Simulation summary

[r2SCAN+rVV10] CdSb in Pbca: me* = 0.16 m_e [experimental value: electron mass = 0.15 m_e (density-of-states)]